Calculated properties

LaScNi4 (space group #216), point defect Zr_{Sc}, 1/4 substitution / r²SCAN / energy of substitution 0.63 eV
ZrTi4N5 (space group #87), point defect P_{N} (next to 5 Ti and 1 Zr), 1/15 substitution / MACE-MPA-0 (machine-learned potential) / energy of substitution 2.06 eV
RhNi3Al4 (space group #123), point defect Pd_{Rh}, 1/4 substitution / r²SCAN+SOC / energy of substitution 0.66 eV
In3AlAs2Sb2 (space group Pmm2), Sn substituting for As (next to 4 In), 1 in 8 / HSE (remark: doubtful: it includes the strain energy of another functional's geometry) / energy of substitution 1.59 eV
Cu3PSe4 (space group #121), point defect Ge_{P}, 1/4 substitution / PET-MAD-S 1.6+D3(BJ) (machine-learned potential) / energy of substitution -0.81 eV
In3GaAl3P7 (space group #160), point defect Sn_{In} (site 1 of 3), 1/9 substitution / SOGGA / energy of substitution 1.05 eV
AgHgSI (space group #19), point defect Te_{I}, 1/8 substitution / r²SCAN / energy of substitution 1.78 eV
Ge6Si5C (space group #25), point defect Al_{Si} (site 2 of 5), 1/20 substitution / r²SCAN / energy of substitution -0.42 eV
Sr4Pt3P (space group Pmm2), La substituting for Sr (next to 4 P and 3 Pt), 1 in 16 / r²SCAN / energy of substitution -0.50 eV
CaPd3Si2 (space group #44), point defect As_{Si} (site 2 of 2), 1/12 substitution / MACE-MPA-0 (machine-learned potential) / energy of substitution 0.43 eV
Mg2SiO4 (space group #164), point defect Ir_{Mg} (site 1 of 2), 1/12 substitution / HSE (remark: doubtful: it includes the strain energy of another functional's geometry) / energy of substitution 7.50 eV
keatite (SiO2), point defect S_{O} (site 1 of 3), 1/24 substitution / MS-PBEl (remark: doubtful: it includes the strain energy of another functional's geometry) / energy of substitution 3.71 eV
MgAl2O4 (space group #141), point defect Br_{O}, 1/16 substitution / WC (remark: doubtful: it includes the strain energy of another functional's geometry) / energy of substitution 8.06 eV
GdTaO4 (space group P2/c), V substituting for Ta, 1 in 4 / SOGGA (remark: doubtful: it includes the strain energy of another functional's geometry) / energy of substitution 2.06 eV
TiMoMn4 (space group #216), point defect Fe_{Mn}, 1/16 substitution / HSE (remark: doubtful: it includes the strain energy of another functional's geometry) / energy of substitution -0.33 eV
RbYbO2 (space group #166), point defect F_{O}, 1/14 substitution / HSE (remark: doubtful: it includes the strain energy of another functional's geometry) / energy of substitution 1.51 eV
In6AsSb5 (space group #1), point defect Cd_{In} (site 3 of 6), 1/18 substitution / r²SCAN+SOC (remark: doubtful: it includes the strain energy of another functional's geometry) / energy of substitution 0.60 eV
velikite (Cu2HgSnS4), point defect Pb_{Sn}, 1/4 substitution / MACE-MPA-0 (machine-learned potential) / energy of substitution 0.88 eV
cubic perovskite BaNbO3 (space group Pm-3m), Al substituting for Nb, 1 in 7 / r²SCAN+SOC (remark: doubtful: it includes the strain energy of another functional's geometry) / energy of substitution -0.79 eV
Ti2Sn (space group P63/mmc), Au substituting for Sn, 1 in 12 / PET-OMat-S (machine-learned potential) / energy of substitution 0.14 eV
SrCa3Hf4O12 (space group #6), point defect Ba_{Ca} (site 2 of 3), 1/6 substitution / HSE / energy of substitution 0.62 eV
HfAsP (space group #129), point defect Sc_{Hf}, 1/8 substitution / SevenNet-l3i5 (machine-learned potential) / energy of substitution -0.03 eV
Ca2LaNbO6 (space group #146), point defect P_{O} (next to 2 Ca, 1 La and 1 Nb), 1/18 substitution / HSE / energy of substitution 6.12 eV
RhCo5Ni4 (space group #1), point defect Pd_{Ni} (site 2 of 4), 1/12 substitution / GGA-PBEsol / energy of substitution 0.31 eV